When In-site Mn in bixbyite In$_2$O$_3$ (C2 In site, charge state +2, 2 unpaired electrons, phonon scattering by free carriers neglected, 1e20 cm⁻³ defects) is calculated with HSE06 (partly with r2SCAN force constants) + T-matrix and Boltzmann transport (remark: the same calculation in r2SCAN missed its lab check on dopants that give free carriers; the defect's scattering is probably a little low; leaves out scattering by the defect's spin or reorientation), the κ$_L$ (300 K, boundary MFP 20 nm) is 3.18 W m-1 K-1, the κ$_L$ (300 K, boundary MFP 100 nm) is 4.96 W m-1 K-1 and the κ$_L$ (300 K, boundary MFP 1000 nm) is 8.15 W m-1 K-1.

When Ga-site Be in GaInZnO$_4$ in No. 160 (modeled as ordered, q = +1 defects at 1E20/cm³, no phonon scattering by electrons or holes) is calculated with PBEsol (partly with r2SCAN force constants) + T-matrix and Boltzmann transport (remark: the same calculation in r2SCAN missed its lab check on dopants that give free carriers; the defect's scattering is probably a little low; the real, disordered material conducts heat much less well), the 300 K lattice thermal conductivity k$_{⊥c}$ is 19.1 W m-1 K-1 and the lattice contribution to the thermal conductivity in the c direction at 300 K is 13.6 W m-1 K-1.

When Si-site Y in zinc-blende SiC (q = +1, S = 2/2, without phonon–carrier scattering, n$_{def}$ = 1×10²⁰ cm⁻³) is calculated with HSE06 (partly with r2SCAN force constants) + T-matrix and Boltzmann transport (remark: the same calculation in r2SCAN missed its lab check on dopants that give free carriers; the defect's scattering is probably a little low; leaves out scattering by the defect's spin or reorientation; may not be converged in the phonon mesh; from a small supercell, whose images affect the defect strongly), the phonon thermal conductivity at 300 K with defect-induced force-constant changes but no mass difference is 198 W m-1 K-1.

When Ca on C's site in C in Fd-3m (neutral) is calculated with r2SCAN + T-matrix and Boltzmann transport (remark: this method missed its lab check; rough, as its electronic state depends on the k-points; sensitive to a small gap between the defect's levels), the lattice heat conductivity for 1 × 10¹⁷ defects per cubic centimetre at 300 K is 2310 W m-1 K-1, the k$_L$ (300 K, defect conc. 1e18 cm⁻³) is 2130 W m-1 K-1, the lattice thermal conductivity (LTC) with 1 × 10^19 defects/cm^3 at T = 300 K is 1360 W m-1 K-1 and the lattice thermal conductivity at 300 K for a defect concentration of 1 × 10²⁰ cm⁻³ is 487 W m-1 K-1.

When Ga-site Mn in corundum-type Ga$_2$O$_3$ (charge state +1, 3 unpaired electrons, free-carrier scattering neglected, defect concentration 1 × 10²⁰ cm⁻³, directionally averaged) is calculated with r2SCAN + T-matrix and Boltzmann transport (remark: this method missed its lab check on dopants that give free carriers; the defect's scattering is probably a little low; leaves out scattering by the defect's spin or reorientation), the phonon thermal conductivity at 300 K with defect-induced force-constant changes but no mass difference is 15.8 W m-1 K-1.

When Zn-site Si in ZnTe in No. 216 (uncharged defect, silicon relaxed away from the ideal site, effectively an interstitial with an adjacent vacancy) is calculated with HSE06 (partly with r2SCAN force constants) + T-matrix and Boltzmann transport (remark: the same calculation in r2SCAN missed its lab check), the lattice heat conductivity for 1 × 10¹⁷ defects per cubic centimetre at 300 K is 17.9 W m-1 K-1, the k$_L$ (300 K, defect conc. 1e18 cm⁻³) is 17.7 W m-1 K-1, the lattice thermal conductivity (LTC) with 1 × 10^19 defects/cm^3 at T = 300 K is 16.1 W m-1 K-1, the lattice thermal conductivity at 300 K for a defect concentration of 1 × 10²⁰ cm⁻³ is 9.78 W m-1 K-1 and the phonon thermal conductivity at 300 K and a defect density of 1 × 10²¹ cm⁻³ is 3.66 W m-1 K-1.

We ran r2SCAN + T-matrix and Boltzmann transport on P on Be's site in wurtzite BeO in P63mc (charge +1, no free-carrier scattering, 1e20 defects/cm³, averaged over directions) (remark: this method missed its lab check on dopants that give free carriers) and found that its lattice thermal conductivity κ$_L$ at 300 K in the mass-only approximation for defect scattering is 221 W m-1 K-1.

When interstitial P in alpha-Al$_2$O$_3$ in No. 167 (1×10²⁰ cm⁻³ of defects in the -1 charge state, neglecting phonon-carrier scattering) is calculated with r2SCAN + T-matrix and Boltzmann transport (remark: this method missed its lab check on dopants that give free carriers; the defect's scattering is probably a little low), the 300 K lattice thermal conductivity k$_{⊥c}$ is 24.3 W m-1 K-1 and the lattice contribution to the thermal conductivity in the c direction at 300 K is 25.1 W m-1 K-1.

We ran r2SCAN + T-matrix and Boltzmann transport on Ru on Al's site in wurtzite AlN in P63mc (charge -2, 3 unpaired electrons, no free-carrier scattering, 1e20 defects/cm³, averaged over directions) (remark: this method missed its lab check on dopants that give free carriers; leaves out scattering by the defect's spin or reorientation) and found that its lattice thermal conductivity κ$_L$ at 300 K in the mass-only approximation for defect scattering is 153 W m-1 K-1.

We ran r2SCAN + T-matrix and Boltzmann transport on O-site C in wurtzite ZnO (orientationally averaged, 1×10²⁰ cm⁻³ defects in the +4 charge state, C displaced on relaxation into an interstitial–vacancy-like pair, without phonon–carrier scattering) (remark: this method missed its lab check on dopants that give free carriers; rough, as an atom is too loosely held to be harmonic) and found that its lattice thermal conductivity κ$_L$ at 300 K in the mass-only approximation for defect scattering is 48.0 W m-1 K-1.

We ran PBEsol (partly with r2SCAN force constants) + T-matrix and Boltzmann transport on C on Al's site in AlSb in F-43m (charge -1, no free-carrier scattering, 1e20 defects/cm³) (remark: the same calculation in r2SCAN missed its lab check on dopants that give free carriers; the defect's scattering is probably a little low; from a small supercell, whose images affect the defect strongly) and found that its phonon thermal conductivity at 300 K with defect-induced force-constant changes but no mass difference is 26.1 W m-1 K-1.

When interstitial P in α-Ge (1×10²⁰ cm⁻³ of defects in the -1 charge state, neglecting phonon-carrier scattering) is calculated with r2SCAN + T-matrix and Boltzmann transport (remark: this method missed its lab check on dopants that give free carriers; rough, as its electronic state depends on the k-points; rough, as an atom is too loosely held to be harmonic; sensitive to a small gap between the defect's levels), the κ$_L$ (300 K, boundary MFP 20 nm) is 6.39 W m-1 K-1, the κ$_L$ (300 K, boundary MFP 100 nm) is 11.6 W m-1 K-1 and the κ$_L$ (300 K, boundary MFP 1000 nm) is 18.9 W m-1 K-1.

We ran r2SCAN + T-matrix and Boltzmann transport on zinc vacancies in zinc-blende ZnSe (1×10²⁰ cm⁻³ of defects in the -2 charge state, neglecting phonon-carrier scattering) (remark: this method missed its lab check on dopants that give free carriers; the defect's scattering is probably a little low; a lower structure may have been missed; this charge state may not be the stable one) and found that its κ$_L$ (300 K, boundary MFP 20 nm) is 3.16 W m-1 K-1, its κ$_L$ (300 K, boundary MFP 100 nm) is 5.41 W m-1 K-1 and its κ$_L$ (300 K, boundary MFP 1000 nm) is 8.49 W m-1 K-1.

When As on N's site in beta-Si3N4 in P63/m (6h N site, charge -2, As relaxed off the site, no free-carrier scattering, averaged over directions) is calculated with r2SCAN + T-matrix and Boltzmann transport (remark: this method missed its lab check on dopants that give free carriers; the defect's scattering is probably a little low; may not be converged in the phonon mesh; this method makes the pure crystal's conductivity far too high), the lattice heat conductivity for 1 × 10¹⁷ defects per cubic centimetre at 300 K is 204 W m-1 K-1, the k$_L$ (300 K, defect conc. 1e18 cm⁻³) is 195 W m-1 K-1, the lattice thermal conductivity (LTC) with 1 × 10^19 defects/cm^3 at T = 300 K is 145 W m-1 K-1 and the lattice thermal conductivity at 300 K for a defect concentration of 1 × 10²⁰ cm⁻³ is 62.5 W m-1 K-1.

When Ge-site Ir in zinc-blende GeSi (ordered host, defect in charge state 0, spin 2S = 1) is calculated with r2SCAN + T-matrix and Boltzmann transport (remark: this method missed its lab check; leaves out scattering by the defect's spin or reorientation; the real, disordered material conducts heat much less well), the lattice heat conductivity for 1 × 10¹⁷ defects per cubic centimetre at 300 K is 125 W m-1 K-1, the k$_L$ (300 K, defect conc. 1e18 cm⁻³) is 109 W m-1 K-1, the lattice thermal conductivity (LTC) with 1 × 10^19 defects/cm^3 at T = 300 K is 72.7 W m-1 K-1 and the lattice thermal conductivity at 300 K for a defect concentration of 1 × 10²⁰ cm⁻³ is 31.0 W m-1 K-1.

When Ni on B's site in cubic BAs in F-43m (charge +1, no free-carrier scattering, 1e20 defects/cm³) is calculated with PBEsol (partly with r2SCAN force constants) + T-matrix and Boltzmann transport (remark: the same calculation in r2SCAN missed its lab check on dopants that give free carriers; rough, as its electronic state depends on the k-points; the force constants are rough; sensitive to a small gap between the defect's levels), the lattice thermal conductivity κ$_L$ at 300 K in the mass-only approximation for defect scattering is 303 W m-1 K-1 and the phonon thermal conductivity at 300 K with defect-induced force-constant changes but no mass difference is 97.6 W m-1 K-1.